Computed values

Q: What does r2SCAN meta-GGA give for monoclinic HfNb₅C₆ in No. 12?
A: The bulk modulus is 301 GPa.

Task: estimate the r2SCAN meta-GGA result for the (101̄1) surface of hexagonal CrGe₂ in No. 180.
Answer: E_surf 0.8 J m⁻²

Task: estimate the r2SCANh result for Cu24TaP7Se16S16 in Cm.
Answer: volume 19 A^3/atom

Task: estimate the a constant relaxation time in r2SCAN with spin-orbit coupling result for hexagonal Ti₄MoC₅ in No. 194 (temperature: 300).
Answer: intrinsic (undoped) thermoelectric power at 300 K -65 μV/K

Q: What does r2SCAN meta-GGA give for cubic W₃₁Ru in No. 225?
A: The volume is 16 A^3/atom.

Task: estimate the r2SCAN+rVV10 result for monoclinic PdRh₂Te₆ in No. 12.
Answer: density 8.15 g cm⁻³, formation energy ΔE_cp relative to the most competing phases 29 meV per atom, atomization energy per atom 3.86 eV/atom and density of states at the Fermi level 0.37 per eV per atom

Q: What does r2SCAN meta-GGA give for Hf2Mn in Fd-3m?
A: The density is 11.91 g cm⁻³, the formation energy ΔE_cp relative to the most competing phases is 37 meV per atom, the atomization energy per atom is 5.38 eV/atom and the density of states at the Fermi level is 0.71 per eV per atom.

Q: What does HSE06 hybrid DFT give for TaNbO4 in P21?
A: The magnetic moment is 0.0 Bohr magnetons per atom.

Task: estimate the r2SCAN+rVV10 result for monoclinic GaSiO₃ in No. 4.
Answer: interband spacing to the next-higher band at the electron band edge 0.49 eV, smallest energy separation to the next band among states near the valence band maximum 0.22 eV, lowest hole effective mass in any crystal direction 2.34 m_e, largest principal effective mass of holes 13.86 m_e, depth of the highest opposite-spin valence state below the valence band maximum 0.00 eV and VB1–VB2 splitting at the VBM 0.35 eV

Task: estimate the HSE06 hybrid DFT result for tetragonal MgAl₂SiN₄ in No. 121.
Answer: theoretical E_g (direct) 4.69 eV

Q: What does HSE06 with spin-orbit coupling where it matters, averaged at 300 K, over all directions give for tetragonal AgGaTe₂ in No. 122?
A: The average hole effective mass (HSE06) is 0.39 m_e.

Task: estimate the rev-vdW-DF2 result for 1T-PtS₂.
Answer: magnetic moment 0.0 Bohr magnetons per atom

Q: What does r2SCAN meta-GGA give for hexagonal Zr₅AlSb₃ in No. 193?
A: The density is 7.37 g cm⁻³, the formation energy ΔE_cp relative to the most competing phases is -11 meV per atom, the atomization energy per atom is 5.20 eV/atom and the density of states at the Fermi level is 0.46 per eV per atom.

Q: What does r2SCAN meta-GGA give for tetragonal Ni₆InSi in No. 123 (remark: the magnetic order is undecided)?
A: The magnetic moment is 0.0 Bohr magnetons per atom.

Q: What does r2SCAN+rVV10 give for the (110) surface of monoclinic In₅Sn₂Bi₅ in No. 12 (remark: perhaps lowered by a distortion)?
A: The E_surf is 0.5 J m⁻².

Q: What does r2SCAN meta-GGA give for the (112̄3) surface of rhombohedral Mg₂RhZn₃ in No. 166?
A: The work function Φ is 4.1 eV.